Computed values

r2SCAN predicts that V_O in the a-Al2O3/W(110) stack (two W(110) electrodes, O excess of 6.2 nm⁻²) (interface 2, 1.4 Å from the electrode's outermost plane, site bonded to 1 Al and 3 W, 8.8×10¹³ /cm²) (remark: one site in one model) has a number of electrons donated to the metal gate by the defect, Bader partitioning of 1.12 and a shortest cross-vacancy W-W distance of 2.58 Å.

RPBE predicts that W replacing Co at the 1/3⟨11-20⟩(0001) edge dislocation in Co (space group P63/mmc, no. 194) (Burgers vector b = 1/3⟨11-20⟩, dislocation line ∥ ⟨1-100⟩, glide plane (0001), defect spacing along the line 8.7 Å) (remark: the same calculation in r2SCAN missed its lab check in other metals) has a segregation energy to the dislocation, sign chosen so that positive means attraction of 0.13 eV.

r2SCAN+rVV10 gives single Co adatom on a free-standing pristine 1T-PtS2 monolayer (transition state for permeation through the layer) a distance from the sheet's mid-plane of 0.17 Å, a net Bader charge of Co of 0.82 e, a Hirshfeld atomic spin moment, Co of 2.13 μB, a total spin magnetic moment of 3 μB, a d_min(Co–S) of 2.15 Å and a d_min(Co–Pt) of 2.27 Å.

r2SCAN+rVV10 gives Rh/Rh(111), single adatom at an A-type step with alternating Rh and Sn edge atoms (remark: this method missed its lab check on barriers; the slab's magnetism may be an artefact; the added element's arrangement is assumed) an upper-terrace diffusion barrier (hopping) of 0.094 eV, an E_a for hopping along the step foot of 0.656 eV, an energy barrier for an adatom at the upper step edge to hop down to the lower terrace of 0.859 eV, an Ehrlich-Schwoebel (ES) barrier, hopping mechanism, as descent saddle minus terrace saddle of 0.810 eV, an activation energy for step descent via the exchange mechanism, starting at the upper edge of 0.137 eV and an Ehrlich–Schwöbel barrier via atomic exchange (saddle-point energy at the step minus that on the terrace) of 0.088 eV.

PBEsol on HSE06 geometries gives a vacancy of Ga in β-Ga2O3 (space group C2/m) (charge +2, spin 3/2, on the Ga site with 4 O at a mean 1.84 Å, about C1 symmetry, nucleus: Ga with 4 O at 1.83 to 1.87 Å, 6.17 Å from the atom with the most spin, mean of 2 alike) (remark: a lower, rearranged state exists; the state is in doubt; the ground state is unsure) a ⁶⁹Ga quadrupole coupling constant of -20.7 MHz and a spin-up minus spin-down electron count in the atom's Voronoi cell of -0.002 electrons.

r2SCAN + transition-state theory with a kT/h prefactor gives normal Al-O bond near the interface of a-Al2O3 on a-InGaZn4O7 (1.3 Å into the amorphous Al2O3 from interface 2, total charge 0, reaction: among the atoms of Al-O + HF, a step that breaks Ga-O, In-O, Zn-F, Zn-O, O-Al, O-H, Al-O and Al-O and forms In-O, Zn-O, O-Al, O-H, O-Al, Al-O, Al-F and Al-F) (remark: one path at one site in one model; a more direct path may be much lower; more than one step, with one saddle converged; not checked against measurements) an order of magnitude, log10(k/s⁻¹), of the forward rate with zero-point vibrational energy correction at 125 °C of -9.6, an order of magnitude, log10(k/s⁻¹), of the forward rate with zero-point vibrational energy correction at 400 °C of -0.2, a decadic logarithm of the ZPVE-corrected rate constant of the reverse reaction in s⁻¹ at 125 °C of -4.2 and a decadic logarithm of the ZPVE-corrected rate constant of the reverse reaction in s⁻¹ at 400 °C of 3.0.

scalar-relativistic CCSD(T) gives an isolated pair of neutral C and Ge atoms (lowest electronic state found, relative to the separate atoms) (remark: not checked against measurements) an energy relative to the separated atoms at R = 0.4 Å of 787.0 eV, an energy relative to the separated atoms at R = 0.45 Å of 556.1 eV, an energy relative to the separated atoms at R = 0.5 Å of 399.2 eV, an energy relative to the separated atoms at R = 0.6 Å of 217.7 eV, an energy relative to the separated atoms at R = 0.7 Å of 126.7 eV and an energy relative to the separated atoms at R = 0.8 Å of 76.92 eV.

rev-vdW-DF2//r2SCAN+rVV10 gives the reaction HfCp2Me2 → Hf(C5H5)2Me* + Me* (HfCp2Me2 = bis(cyclopentadienyl)dimethylhafnium) at a full inhibitor layer of butylphosphonic acid (bound by BuPO3H2 → PC4H10O3* + ½ H2; 5.4 per nm²), less one molecule per cell, on bare W(110) (1.48 nm² cell) (remark: not checked against measurements; from a constrained structure, not a true saddle; the inhibitors move aside, over an unknown barrier; the reference layer relaxed to a lower form) an energy of the transition state with respect to the separated reactants of 5.76 eV and a ΔE_TS, inhibited minus uninhibited surface, each at its best site of 7.64 eV.